Calculations on Ba8Bi4IrO20Rh3 in P1, #1 with r2SCAN+rVV10 yield a volume per atom of 16 Å3/atom.
With r2SCAN meta-GGA, we obtain for a (001)-oriented surface of GaMnPdRh in P2_1/m, #11 a work function of 4.7 eV.